Calculated properties

Ga3N2As [P3m1], biaxially strained by -1% in the (0001) plane; PBEsol; N(E) within ~0.2 eV of EF: 0.174 states/eV per atom; energy difference ΔE with respect to the unstrained lattice: 2.535 meV per atom; average in-plane stress (σxx + σyy)/2 (tensile > 0): -2.208 GPa
Ti2Te2P, two-dimensional (2D) nanosheet; r2SCAN; N(E) within ~0.2 eV of EF: 0.397 states/eV per atom
TaNbAsP [Imm2], 7.5 GPa; PBE; N(E) within ~0.2 eV of EF: 0.161 states/eV per atom
Sr2HfRuO6 [I4/m], -2.4% uniaxial strain along [110]; revPBE; N(E) within ~0.2 eV of EF: 0.276 states/eV per atom; spin polarisation near the Fermi level: -99.04 %; largest single-site spin moment (m_max): 1.341 μ_B
ZrSnTe4, two-dimensional (2D) nanosheet; PBEsol; N(E) within ~0.2 eV of EF: 0.355 states/eV per atom
Ag2TlSe2 [I4/mmm]; vdW-DF-cx; N(E) within ~0.2 eV of EF: 0.721 states/eV per atom
cubic perovskite BaMoO3 [Pm-3m], 4 GPa; PBEsol; N(E) within ~0.2 eV of EF: 0.355 states/eV per atom
MnPt3 [Pm-3m], cell parameters taken from MnNi3; TPSS; N(E) within ~0.2 eV of EF: 0.735 states/eV per atom; spin polarisation near the Fermi level: 42.17 %; largest single-site spin moment (m_max): 3.136 μ_B; vs lab value: unstrained MnPt3 (Cu3Au type, Pm-3m): ordered moment 3.6 μB (for Mn, 77 K, atomically ordered)
YAu4In [F-43m]; RPBE (remark: doubtful); N(E) within ~0.2 eV of EF: 0.168 states/eV per atom
cubic Laves phase GdNi2; r2SCAN; N(E) within ~0.2 eV of EF: 0.429 states/eV per atom; largest single-site spin moment (m_max): 6.823 μ_B
HfZr2CN2 [P3m1]; PBEsol; N(E) within ~0.2 eV of EF: 0.289 states/eV per atom; direction-averaged Drude plasma frequency: 7.150 eV; ωp (basal plane): 7.256 eV; ħω_p,c: 6.934 eV; orientation-averaged ρλ product: 8.801 10⁻¹⁶ Ω m²; ρλ figure of merit for basal-plane transport: 8.549 10⁻¹⁶ Ω m²
GeIn2Te4, two-dimensional (2D) nanosheet, both in-plane lattice constants changed by +1.5%; LDA; N(E) within ~0.2 eV of EF: 0.240 states/eV per atom
NbReS2Se2 [P3m1]; LDA; N(E) within ~0.2 eV of EF: 0.807 states/eV per atom
MnFeCo3Ni3 [R-3m], biaxially strained by +1.6% in the (0001) plane; LDA; N(E) within ~0.2 eV of EF: 1.325 states/eV per atom; spin polarisation near the Fermi level: -7.74 %; largest single-site spin moment (m_max): 2.624 μ_B
body-centered cubic tungsten; PBEsol; N(E) within ~0.2 eV of EF: 0.462 states/eV per atom; Fermi velocity averaged over the Fermi surface: 8.222 10⁵ m/s; structural energy difference ΔE relative to the fcc phase: -495.6 meV per atom
α-Sn [Fd-3m], -0.5% biaxial strain in the (001) plane; LAK; N(E) within ~0.2 eV of EF: 0.034 states/eV per atom; energy difference ΔE with respect to the unstrained lattice: 0.333 meV per atom; average in-plane stress (σxx + σyy)/2 (tensile > 0): -0.305 GPa
CoPtGeSi [P21]; PBEsol; N(E) within ~0.2 eV of EF: 0.383 states/eV per atom
HfTaC [P3m1], cell parameters taken from TiTaC; WC; N(E) within ~0.2 eV of EF: 0.771 states/eV per atom; Fermi velocity averaged over the Fermi surface: 3.406 10⁵ m/s
PdNiGe2 [Pmn2_1], uniaxial strain ∥ [001]: +3%; PBE; N(E) within ~0.2 eV of EF: 0.290 states/eV per atom
SrPbRu2O6 [Imm2]; WC; N(E) within ~0.2 eV of EF: 0.547 states/eV per atom; spin polarisation near the Fermi level: -24.17 %; largest single-site spin moment (m_max): 1.158 μ_B
WTi3Si4 [Pmm2], biaxially strained by -0.5% in the (010) plane; PW91; N(E) within ~0.2 eV of EF: 0.473 states/eV per atom
ScAgSn [P-62m]; rSCAN; N(E) within ~0.2 eV of EF: 0.192 states/eV per atom
GeSb2Te4 (GST124) [R-3m]; r2SCAN (remark: doubtful); N(E) within ~0.2 eV of EF: 0.306 states/eV per atom
HfZr3N4 [Cmmm], biaxially strained by +1.6% in the (010) plane; vdW-DF-cx; N(E) within ~0.2 eV of EF: 0.349 states/eV per atom